| compound | symmetry | system | method | remark | ¹⁷⁷Hf Fermi contact hyperfine interaction [MHz] | dipolar ¹⁷⁷Hf hyperfine coupling constant T (A∥ = a$_{iso}$ + 2T) [MHz] |
|---|---|---|---|---|---|---|
| HfO2 | Pca21 | Zr on Hf's site next to a vacancy of O, charge +1, spin 1/2, on the O site with 3 Hf at a mean 2.10 Å, about C1 symmetry, nucleus: Hf with 7 O at 2.04 to 2.26 Å, 6.43 Å from the atom with the most spin | HSE06 | the electron may be partly the host's own; the isotropic part lacks core polarization | 15.2 | 0.55 |